KTlF2 (space group P4mm) by DFT-HSE06 => calculated bandgap 3.73 eV
Li6NiCo2O6F3 (space group P21/c) by r2SCAN+U => largest site-resolved magnetic moment 0.97 μ_B, saturation magnetic polarisation Js 0.00 T, lowest energy among non-FM spin configurations, referenced to FM -5 meV per magnetic atom
SrPbO2 (space group P21/m) by r2SCAN+rVV10 => total (electronic + ionic) dielectric constant 11.4
LaLuO2Te (space group P4/nmm), temperature: 300 by r2SCAN+rVV10 => r2SCAN-BTE phonon thermal conductivity at 300 K, maximised over all directions 6.12 W/(m K), minimum over directions of the lattice thermal conductivity (LTC) at 300 K using r²SCAN with a dispersion correction 1.56 W/(m K), r2SCAN+rVV10 anisotropy ratio (max/min) of the lattice thermal conductivity at 300 K 3.9, isotropic average of the lattice thermal conductivity tensor at 300 K without isotopic disorder (phonon Boltzmann equation, r2SCAN meta-GGA) 4.63 W/(m K), mean relative phonon linewidth at 300 K (dispersion-corrected r2SCAN) 2.0 %, Wigner coherence term as a fraction of the total lattice thermal conductivity at 300 K (r2SCAN, Boltzmann transport) 4 %
HfBr2F2 (space group I4/mmm) by DFT-HSE06 => calculated smallest direct gap 3.81 eV
NbAsO4 (space group C2/c) by DFT-r2SCAN => electronic part of the relative permittivity (εel) 5.67, lowest optical phonon frequency -191 cm^-1, highest optical phonon frequency for q → 0 including the nonanalytic term 927 cm^-1, largest principal refractive index 2.61, maximum principal-axis Born charge Z* for Nb 10.39 e
Pr2Os3Rh3B4 (space group P6/mmm) by r2SCAN+rVV10 => D_calc 12.31 g/cm³, energy above the convex hull of competing phases 86 meV/atom, total DOS at the Fermi energy 0.52 per eV per atom
(H3O)PbI3 (space group R-3) by at 0 K, the Pockels tensor => maximum rij^S 0.00 pm/V, maximum clamped electro-optic figure of merit n³r/ε (ε along the field) 0.00 pm/V, maximum clamped electro-optic figure of merit n³r 0.00 pm/V
Hg4TaCl6 (space group P-31m) by r2SCAN+rVV10, for the best-conducting or the mean polarisation => Epl of the lowest plasmon mode (best-conducting or average polarization) 2.60 eV
Pd2SnSb (space group P-6m2) by DFT-PBEsol => magnetic moment 0.00 μB per atom
PdSn2 (space group Fm-3m) by DFT-r2SCAN => D_calc 8.39 g/cm³, energy above the convex hull of competing phases -2 meV/atom, cohesive energy per atom 3.88 eV/atom, total DOS at the Fermi energy 0.35 per eV per atom
BaPb2Cl6 (space group P-62m) by an optimally tuned hybrid (PBE-based) => optimally tuned short-range exact-exchange fraction 39.5 %, ⟨r²⟩ − ⟨r⟩² of the Wannier function used for tuning 1.67 Å²
rock-salt CsH (space group Fm-3m) by PBEsol's harmonic phonons, and in part a learned potential's expansion of a structure that it relaxed and DFT didn't => band gap zero-point renormalisation (ZPR) -264 meV, band gap shift ΔEg at 300 K with respect to the static-lattice value -228 meV, bandgap temperature coefficient dE_g/dT at 300 K 0.042 meV/K
Sr2Pt (space group Pnma) by DFT-r2SCAN => volume per atom 31.2 Å³ per atom
Ruddlesden–Popper Cs2PbI2Cl2 by DD-RSH-CAM with spin-orbit coupling => calculated difference between the lowest direct and fundamental band gaps (E_dir − Eg) in DD-RSH-CAM 0.00 eV
RbTa3O6 (space group P-62m) by r2SCAN+rVV10 => D_calc 7.59 g/cm³, energy above the convex hull of competing phases 149 meV/atom, cohesive energy per atom 6.95 eV/atom